DFT results

crystal; system; theory; remark; binding energy of H relative to interstitial H at 5.0 Å into the amorphous InGaZnO4, positive for bound, EF at the a-InGaZnO4 VBM [eV]; Eb (positive if bound) vs. interstitial H 5.0 Å into amorphous InGaZnO4, EF at mid-gap of amorphous InGaZnO4 [eV]; binding energy (positive if bound) relative to interstitial H 5.0 Å into the amorphous InGaZnO4, Fermi level at the CBM of amorphous InGaZnO4 [eV]
Sn replacing Ga, with added H, close to the interface of the a-SiO2/a-InGaZnO4 heterostructure, model no. 2; 3.9 Å into the amorphous InGaZnO4 from interface 1; HSE06 hybrid DFT; "one site in one model; not checked against measurements"; 0.19; 0.19; 0.19